DFT results

1. amorphous HfO2 with 6.7 OH per nm², tetrakis(dimethylamido)hafnium adsorbed on a full inhibitor layer of benzotriazole (bound by benzotriazole + OH* → C6H4N3* + H2O; 4.2 per nm²), less one molecule per cell,, 1.19 nm² cell: ωB97M-V//r2SCAN+rVV10 (remark: not checked against measurements; one patch of a glass that a learned potential made) energy of molecular adsorption, with negative values meaning bound -0.91 eV
2. clean Cu(111), dicarbonyl(cyclopentadienyl)cobalt adsorbed on a full inhibitor layer of acetic acid (bound by AcOH → C2H3O2* + ½ H2; 6.7 per nm²), 1.48 nm² supercell: r2SCAN+rVV10 d(C_mol···H_inh), shortest 2.70 Å, vertical distance of the precursor's Co above the undisturbed layer's highest heavy atom 3.1 Å, net QTAIM (Bader) charge of the adsorbed species 0.01 e
3. bare TiN(100), reaction [C7H5O2]* + MoCl5 → Cl* + [C7H5O2]MoCl4* at a full inhibitor layer of benzoic acid (bound by PhCOOH → C7H5O2* + ½ H2; 5.6 per nm²), 1.78 nm² cell, gas at 10 Pa: transition-state theory on rev-vdW-DF2//r2SCAN+rVV10 (remark: not checked against measurements; each molecule is taken to wait as the bound ion; from a constrained structure, not a true saddle; its electronic state is in doubt; the adsorbed precursor is ionized, so this holds only at about one per cell; with estimated vibrations) log10[k(400 °C)/s⁻¹] for the adsorbed precursor state reacting -61.7
4. amorphous Si3N4 film surface with NH2 and NH site densities of 4.3 and 4.3 nm⁻², respectively, reaction N-H* + Ru(EtCp)2 → N-Ru(EtCp)* + EtCpH (Ru(EtCp)2 = bis(ethylcyclopentadienyl)ruthenium) at a full inhibitor layer of 1,2-ethanedithiol (bound by ethanedithiol + NH2* → C2H5S2* + NH3; 3.4 per nm²), less one molecule per cell,, lateral cell area 1.16 nm², under 10 Pa of gas: transition-state theory on r2SCAN+rVV10 (remark: not checked against measurements; a lower path may exist; an unconfirmed saddle; its edge-sharing tetrahedra may be unusually reactive; one patch of a glass that a learned potential made; the reference layer relaxed to a lower form; the separated products may be too high; the slab has a lower form; with estimated vibrations) log10 of the net turnover frequency in s⁻¹ at 150 °C, neglecting competing reactions -25.8, log10 of the net turnover frequency in s⁻¹ at 250 °C, neglecting competing reactions -21.1, log10 of the net turnover frequency in s⁻¹ at 350 °C, neglecting competing reactions -18.0
5. amorphous Al2O3 with 7.2 OH/nm², reaction O-[C3H9Si]* + InCp → O-In* + [C3H9Si]C5H5 (InCp = (cyclopentadienyl)indium) at a full inhibitor layer of (dimethylamino)trimethylsilane (bound by SiMe3(NMe2) + H* → SiC3H9* + C2H7N; 2.7 per nm²), 1.11 nm² supercell: r2SCAN+rVV10 (remark: not checked against measurements; an unconfirmed saddle; one patch of a glass that a learned potential made; the slab has a lower form) saddle-point energy relative to the isolated reactants 1.84 eV, transition-state energy relative to the adsorbed state 2.43 eV
6. clean W(110), reaction ZrCp(NMe2)3 → Zr(C5H5)(NMe2)2* + NMe2* (ZrCp(NMe2)3 = (cyclopentadienyl)tris(dimethylamido)zirconium) at a full inhibitor layer of butanethiol (bound by BuSH → C4H9S* + ½ H2; 6.1 per nm²), less one molecule per cell,, lateral cell area 1.48 nm², under 10 Pa of gas: transition-state theory on optB88-vdW//r2SCAN+rVV10 (remark: not checked against measurements; a surface atom is drawn up, over an unknown barrier; from a constrained structure, not a true saddle; the reference layer relaxed to a lower form; with estimated vibrations) log10[k(250 °C)/s⁻¹] for the adsorbed precursor state reacting -53.2
7. OH-terminated wz-CoO(0001), 5.7 bridge-bonded OH per nm², a model for cobalt's native oxide, reaction Ru(tmm)(CO)3 → C7H5O3Ru* + H* (by C-H scission, and then H2O leaves to the gas; Ru(tmm)(CO)3 = tricarbonyl(trimethylenemethane)ruthenium) at a full inhibitor layer of (dimethylamino)trimethylsilane (bound by SiMe3(NMe2) + H* → SiC3H9* + C2H7N; 2.8 per nm²), 1.40 nm² supercell: rev-vdW-DF2//r2SCAN+rVV10 (remark: not checked against measurements; this method nearly closes the oxide's gap) ΔEr for forming the adsorbed products from the non-interacting reactants 2.41 eV, ΔE, separated reactants → separated products 3.52 eV
8. bare Mo(110), reaction [C6H6N]* + Si(OH)(OtBu)3 → OH* + [C6H6N]Si(OtBu)3* (Si(OH)(OtBu)3 = tris(tert-butoxy)(hydroxy)silane) at a full inhibitor layer of aniline (bound by aniline → C6H6N* + ½ H2; 2.6 per nm²), 1.54 nm² cell: optB88-vdW//r2SCAN+rVV10 (remark: not checked against measurements) saddle-point energy relative to the isolated reactants 1.37 eV, transition-state energy relative to the adsorbed state 2.55 eV, ΔEr for forming the adsorbed products from the non-interacting reactants -0.33 eV
9. Si(100)-(2×1) with two Cl per dimer, one on each dimer atom, reaction Cl* + Hf(NEtMe)4 → NEtMe* + HfCl(NEtMe)3 (Hf(NEtMe)4 = tetrakis(ethylmethylamido)hafnium), lateral cell area 1.18 nm², under 10 Pa of gas: transition-state theory on r2SCAN+rVV10 (remark: this method missed its lab check on sticking probabilities; a lower path may exist; an electron probably moves on adsorption; crowded by its periodic images) log10 of the net turnover frequency in s⁻¹ at 150 °C, neglecting competing reactions -13.2, log10 of the net turnover frequency in s⁻¹ at 250 °C, neglecting competing reactions -11.7, log10 of the net turnover frequency in s⁻¹ at 350 °C, neglecting competing reactions -10.6, log10 of the net turnover frequency in s⁻¹ at 450 °C, neglecting competing reactions -9.8
10. clean Ru(0001), RuO4 adsorbed on a full inhibitor layer of butyltrihydroxysilane (bound by Si(nBu)(OH)3 → SiC4H11O3* + ½ H2; 5.1 per nm²), 1.57 nm² supercell: r2SCAN+rVV10 (remark: not checked against measurements; the adsorbed precursor is ionized, so this holds only at about one per cell) energy of molecular adsorption, with negative values meaning bound -1.00 eV
11. pristine Ge(100) with tilted dimers in a p(2×2) arrangement, Si3H8 adsorbed, lateral cell area 1.28 nm², under 10 Pa of gas: transition-state theory on optB88-vdW//r2SCAN+rVV10 (remark: not checked against measurements) log10 of the equilibrium fractional coverage by the intact molecule at 250 °C, ignoring reactions -8.0
12. pristine NiAl(110), reaction MoO2Cl2 → MoO2Cl* + Cl* at a full inhibitor layer of butanethiol (bound by BuSH → C4H9S* + ½ H2; 6.5 per nm²), lateral cell area 0.92 nm², under 10 Pa of gas: transition-state theory on optB88-vdW//r2SCAN+rVV10 (remark: not checked against measurements; a product has no bond to the surface, and might desorb; an inhibitor lifts off the surface, over an unknown barrier; from a constrained structure, not a true saddle; includes a rearrangement of the surface; the inhibitors move aside, over an unknown barrier; the top may be a constrained point on the way into the layer; with estimated vibrations) lg(k_rev/s⁻¹), T = 400 °C 2.0
13. hydroxylated monoclinic ZrO2(-111), with 4.5 bridging OH per nm², carrying the product of Ru(dmbd)(CO)3 → Ru(dmbd)(CO)2* + CO, reaction Ru(dmbd)(CO)2* + H2 → Ru(dmbd)(CO)(H2)* + CO, 1.33 nm² supercell: r2SCAN+rVV10 Ru–H separation at the saddle point for the bond that forms 2.28 Å, Ru–C separation at the saddle point for the bond that breaks 2.44 Å, lower bound on the saddle-point imaginary frequency 227 cm-1
14. bare cubic TaN(100), distorted, reaction Hf(NMe2)4 → C8H23HfN4* + H* (by C-H scission, on the surface's metal atoms; Hf(NMe2)4 = tetrakis(dimethylamido)hafnium) at a full inhibitor layer of aniline (bound by aniline → C6H6N* + ½ H2; 3.9 per nm²), less one molecule per cell,, 1.54 nm² cell, gas at 10 Pa: transition-state theory on rev-vdW-DF2//r2SCAN+rVV10 (remark: not checked against measurements; from a constrained structure, not a true saddle; its electronic state is in doubt; the ideal slab's distortion is peculiar to this cell; with estimated vibrations) Arrhenius activation energy of the surface reaction starting from the adsorbed state at 250 °C 1.20 eV, log10[k(250 °C)/s⁻¹] for the adsorbed precursor state reacting -5.0, lg(k_rev/s⁻¹), T = 250 °C -6.7, log10 γ (γ = reaction probability per collision) at 250 °C -17.2
15. amorphous RuO2 film on Ru(0001) bearing 3.8 OH/nm² (model of the native oxide on Ru), H2O adsorbed on a full inhibitor layer of acetic acid (bound by AcOH + OH* → C2H3O2* + H2O; 3.8 per nm²), 1.57 nm² supercell: transition-state theory on rev-vdW-DF2//r2SCAN+rVV10 (remark: r2SCAN+rVV10 missed its lab check on layers' densities and losses; its electronic state is in doubt; one patch of a glass that a learned potential made) Arrhenius activation energy for molecular desorption (250 °C) 1.04 eV, log10 of the rate constant for non-dissociative desorption in s⁻¹ at 150 °C 4.9, log10 of the rate constant for non-dissociative desorption in s⁻¹ at 250 °C 7.3, log10 of the rate constant for non-dissociative desorption in s⁻¹ at 350 °C 8.9, log10 of the rate constant for non-dissociative desorption in s⁻¹ at 450 °C 10.0
16. clean Co(0001), reaction Ru(tmm)(CO)3 → Ru(tmm)(CO)2* + CO* (Ru(tmm)(CO)3 = tricarbonyl(trimethylenemethane)ruthenium) at a full inhibitor layer of (dimethylamino)trimethylsilane (bound by SiMe3(NMe2) → SiC5H14N* + ½ H2; 2.0 per nm²), lateral cell area 1.47 nm², under 10 Pa of gas: transition-state theory on r2SCAN+rVV10 (remark: not checked against measurements; from a constrained structure, not a true saddle; the inhibitors move aside, over an unknown barrier; the top may be a constrained point on the way into the layer; with estimated vibrations) Arrhenius activation energy of the surface reaction starting from the adsorbed state at 250 °C 0.27 eV, lg(A/s⁻¹) for the forward reaction of the adsorbed reactant, T = 250 °C 12.8, log10[k(250 °C)/s⁻¹] for the adsorbed precursor state reacting 10.3, lg(k_rev/s⁻¹), T = 250 °C -0.9, log10 of the forward rate per site in s⁻¹ at 250 °C, ignoring the reverse reaction 2.4
17. amorphous InGaZnO4 with 6.9 OH/nm², reaction O-H* + Ru(PhEt)(Et-chd) → O-Ru(Et-chd)(PhEt·H)* (Ru(PhEt)(Et-chd) = (1-ethyl-1,4-cyclohexadiene)(ethylbenzene)ruthenium), 1.16 nm² supercell: optB88-vdW//r2SCAN+rVV10 (remark: r2SCAN+rVV10 missed its lab check on barriers; a higher saddle may lie on the way; a lower path may exist; an unconfirmed saddle; crowded by its periodic images; one patch of a glass that a learned potential made; the slab has a lower form) transition-state energy relative to the adsorbed state 1.25 eV, saddle-point energy relative to the isolated reactants -0.15 eV
18. AlN(0001), with NH2 on three in four of the top Al atoms and NH3 on the rest, carrying the product of N-H* + Ru(acac)2(CO)2 → N-Ru(acac)(CO)2* + Hacac, H2 adsorbed, 1.00 nm² supercell: HSE06-D3(BJ)//r2SCAN+rVV10 (remark: not checked against measurements; the polar slab has an unscreened field; the precursor's own reaction is doubtful) energy of molecular adsorption, with negative values meaning bound -0.08 eV
19. bare TiSi2(001) in the C54 phase, reaction [C2H5O]* + MoCl5 → Cl* + [C2H5O]MoCl4 at a full inhibitor layer of ethanol (bound by EtOH → C2H5O* + H*; 5.1 per nm²), lateral cell area 1.57 nm², under 10 Pa of gas: transition-state theory on rev-vdW-DF2//r2SCAN+rVV10 (remark: not checked against measurements; an unconfirmed saddle; the adsorbed precursor is ionized, so this holds only at about one per cell; the slab has a lower form; with estimated vibrations) Arrhenius activation energy of the surface reaction starting from the adsorbed state at 400 °C 0.81 eV, log10[k(400 °C)/s⁻¹] for the adsorbed precursor state reacting 4.6
20. amorphous SiO2 with 4.1 OH/nm², reaction O-[C3H9Si]* + Si(NCO)4 → O-Si(NCO)3* + [C3H9Si]NCO at a full inhibitor layer of (dimethylamino)trimethylsilane (bound by SiMe3(NMe2) + H* → SiC3H9* + C2H7N; 2.8 per nm²), lateral cell area 1.45 nm², under 10 Pa of gas: transition-state theory on HSE06-D3(BJ)//r2SCAN+rVV10 (remark: not checked against measurements; an unconfirmed saddle; one patch of a glass that a learned potential made; the slab has a lower form; with estimated vibrations) Arrhenius activation energy of the surface reaction starting from the adsorbed state at 250 °C 2.54 eV, log10[k(250 °C)/s⁻¹] for the adsorbed precursor state reacting -14.5, lg(k_rev/s⁻¹), T = 250 °C -11.7, log10 γ (γ = reaction probability per collision) at 250 °C -25.9
21. OH-terminated wurtzite ZnO(0001) with a bridging hydroxyl density of 5.6 nm⁻², reaction Hf(NMe2)4 → Hf(NMe2)3* + NMe2* (Hf(NMe2)4 = tetrakis(dimethylamido)hafnium) at a full inhibitor layer of aniline (bound by aniline + OH* → C6H6N* + H2O; 4.9 per nm²), less one molecule per cell,, 1.44 nm² supercell: HSE06-D3(BJ)//r2SCAN+rVV10 (remark: not checked against measurements; from a constrained structure, not a true saddle; the polar slab has an unscreened field) saddle-point energy relative to the isolated reactants 3.43 eV, transition-state energy relative to the adsorbed state 4.18 eV, shift of the transition-state energy by the inhibitor, inhibited less uninhibited surface, each at its best site 6.49 eV
22. bare Rh(111), full inhibitor layer of aniline (bound by aniline → C6H6N* + ½ H2), 0.99 nm² cell, 3.0 molecules per nm²: r2SCAN+rVV10 Φ 3.72 eV
23. clean NiSi(010) (Pnma setting, b the shortest axis), tetrakis(dimethylamido)hafnium adsorbed on a full inhibitor layer of butanethiol (bound by BuSH → C4H9S* + H*; 4.4 per nm²), 1.13 nm² supercell: optB88-vdW//r2SCAN+rVV10 (remark: not checked against measurements; crowded by its periodic images; the slab has a lower form) energy of molecular adsorption, with negative values meaning bound -1.04 eV
24. clean Pt(111), reaction HfCl4 → HfCl3* + Cl* at a full inhibitor layer of pyridine (bound by pyridine → C5H4N* + ½ H2; 4.2 per nm²), 1.67 nm² supercell: optB88-vdW//r2SCAN+rVV10 (remark: not checked against measurements; the inhibitors move aside, over an unknown barrier) saddle-point energy relative to the isolated reactants 1.23 eV, transition-state energy relative to the adsorbed state 1.83 eV, shift of the transition-state energy by the inhibitor, inhibited less uninhibited surface, each at its best site 2.45 eV, ΔEr for forming the adsorbed products from the non-interacting reactants 1.23 eV